DFT results

Cr2SiO4 [P42/mcm] (bands: r2scan) was studied in DFT-r2SCAN, where its frontier d-band width W equals 3.96 eV, its magnitude of the largest tight-binding hopping matrix element of the frontier d bands equals 0.807 eV and its energy spread of the frontier d-orbital levels equals 0.64 eV.